DFT results

Formula & Symmetry & System & Theory & Result \\
\hline
ordered Si$_{0.1}$Ge$_{0.9}$ & I$\bar{4}$m2, No. 119 & uniaxially strained by -0.8% along [110] & DFT (r2SCAN) & energy difference ΔE with respect to the unstrained lattice 0.484 meV/atom; σ (uniaxial, tension positive) -0.857 GPa \\
ordered MgBr$_{0.5}$I$_{1.5}$ & Pm, No. 6 & uniaxially strained by +3% along [010] & DFT (LDA) & energy difference ΔE with respect to the unstrained lattice 3.769 meV/atom; σ (uniaxial, tension positive) 1.276 GPa \\
MgHg$_2$ZnSe$_4$ & R3m, No. 160 & uniaxially strained by +2.4% along [0001] & DFT (PBEsol) & energy difference ΔE with respect to the unstrained lattice 2.998 meV/atom; σ (uniaxial, tension positive) 1.545 GPa \\
K$_2$Na$_2$OSe & P4mm, No. 99 & biaxially strained by +1.6% in the (100) plane, cell otherwise fixed & DFT (PBEsol) & energy difference ΔE with respect to the unstrained lattice 2.335 meV/atom; direction-averaged in-plane stress σ$_{ip}$ (positive for tension) 1.008 GPa \\
NaCuC$_2$ & P4/mmm, No. 123 & uniaxially strained by -1% along [100] & DFT (PBEsol) & energy difference ΔE with respect to the unstrained lattice 0.198 meV/atom; σ (uniaxial, tension positive) -0.377 GPa \\
alpha-TiPt & - & uniaxially strained by +4.5% along [001] & MEAM (force field) & energy difference ΔE with respect to the unstrained lattice 21.39 meV/atom; σ (uniaxial, tension positive) 9.774 GPa \\
ordered Mg$_{0.25}$Zn$_{0.75}$O & P$\bar{4}$3m, No. 215 & uniaxially strained by -4.5% along [001] & rigid-ion Morse (force field) & energy difference ΔE with respect to the unstrained lattice 2.456 meV/atom; σ (uniaxial, tension positive) -1.267 GPa \\
Hg2GeSiAs4 & I-4 & +2% uniaxial strain along [001], other dimensions held & hybrid DFT (HSE06) & energy difference ΔE with respect to the unstrained lattice 2.920 meV/atom; σ (uniaxial, tension positive) 1.751 GPa \\
Mg$_2$ZnO$_3$ & I4/mmm, No. 139 & uniaxially strained by -0.8% along [001] & PET-OMat-S+D3(BJ) (machine-learned potential) & energy difference ΔE with respect to the unstrained lattice 0.428 meV/atom; σ (uniaxial, tension positive) -1.840 GPa \\
pyrochlore lutetium titanate & - & uniaxially strained by -1% along [001] & r2SCAN+rVV10+SOC & energy difference ΔE with respect to the unstrained lattice 1.133 meV/atom; σ (uniaxial, tension positive) -3.215 GPa \\
BaPbBO3Br & P3 & -1.2% biaxial strain in the (0001) plane & r2SCAN-L & energy difference ΔE with respect to the unstrained lattice 1.879 meV/atom; direction-averaged in-plane stress σ$_{ip}$ (positive for tension) -0.998 GPa \\
In$_2$Ga$_3$NAs$_4$ & R3m, No. 160 & ε$_{biax}$ = +3% in the (0001) plane & DFT (LDA) & energy difference ΔE with respect to the unstrained lattice 17.89 meV/atom; direction-averaged in-plane stress σ$_{ip}$ (positive for tension) 4.167 GPa \\